{"compound": "Mg3Y3Cu2Ga", "space_group": "P-62m", "system": "Li(Mg) center, site fraction 1/9", "method": "PBEsol", "electronic density of states near the Fermi level (within about 0.4 eV) [states/eV per atom]": 0.729}
{"compound": "Au2Cu3InSn6", "space_group": "Cm", "system": "V(Sn) (q = 0) center (next to 4 Cu), 36-site supercell", "method": "HSE06", "electronic density of states near the Fermi level (within about 0.4 eV) [states/eV per atom]": 0.332}
{"compound": "Y3NiAl3", "space_group": "P-1", "system": "neutral Al vacancy (next to 2 Al and 3 Ni), 28-atom cell", "method": "PBEsol", "remark": "doubtful: it relaxed to a cell whose proportions differ from the given one's by over 8%", "electronic density of states near the Fermi level (within about 0.4 eV) [states/eV per atom]": 0.848}
{"compound": "Mn4PdNi5", "space_group": "Pmmm", "method": "LDA", "electronic density of states near the Fermi level (within about 0.4 eV) [states/eV per atom]": 1.130, "degree of spin polarisation around E_F [%]": 4.90, "largest atomic spin magnetic moment [Bohr magnetons]": 3.312}